LiAuF4 in C2/c by hybrid DFT (HSE06) => calculated band-gap energy 4.34 eV
triclinic Lu3GaZr2F20 in P1 by hybrid DFT (HSE06) => calculated band-gap energy 8.29 eV
hexagonal BaSmO(BO3) in P-6m2 by hybrid DFT (HSE06) (remark: 4f levels left out) => calculated band-gap energy 5.04 eV
CdIr2Te4 in Fd-3m by hybrid DFT (HSE06) => calculated band-gap energy 1.06 eV
monoclinic CaBeB2O5 in C2 by r2SCAN+rVV10 => calculated band-gap energy 6.03 eV
ZrSiH in Cmcm by DFT (r2SCAN) => calculated band-gap energy 0.00 eV
tetragonal Li2ZnO2 in P42/nmc by r2SCAN+D4 => calculated band-gap energy 3.16 eV
tetragonal UO2(SO4) in P42/m by DFT (r2SCAN) => calculated band-gap energy 2.72 eV